DFT results

AuIn6Sr2 in P-3m1, #164, Ag atom occupying an In lattice site, 1 in 36; r2SCAN+rVV10 (remark: doubtful: the k-mesh, or the interpolation on it, may be too coarse); substitution energy 0.4 eV
N4Ti4V(001) slab in I4/m, #87, 6.3 Å film; r²SCAN; mean distance to the nearest neighbour 2.016 Å; distance between the film's outermost nuclei 4.410 Å; shortest distance between two atoms 1.992 Å
cinnabar-type mercury selenide in P3221, #154, C atom occupying a Se lattice site, 1 in 12; HSE06+D3(BJ); computed widest gap near the Fermi level 0.932 eV; computed gap between filled and empty levels 0.000 eV; vs observed: undoped HgSe (F-43m): band gap 0.0 eV (zero-gap material)
GaAl4As5 in I-4m2, (100) surface, 6.0 Å film; r2SCAN+D4; computed smallest direct gap 0.873 eV
FeLa2MgSSe5 in P1, #1; PBEsol; mean distance from Se to its 2 nearest neighbours 2.538 Å
BiK4Rb2Sb in P-6m2, #187, Ba atom occupying a Rb lattice site (next to 3 Bi and 6 K), 1 in 6; HSE06 (remark: doubtful: the moment doesn't fit the electron count, so bands are partly filled on this k-mesh); computed gap between filled and empty levels 0.000 eV; net spin moment of the cell 0.750 μB; largest spin moment on one atom 0.031 μB
Cl4CsK2Rb in P2/m, #10, neutral Rb-on-Cs antisite defect, 32-atom cell, from the pure elements; rVV10 (remark: doubtful: it includes the strain energy of another functional's geometry); formation energy 0.1 eV
Cs2I3K in P-3m1, #164; PBEsol; elastic Debye temperature 102.5 K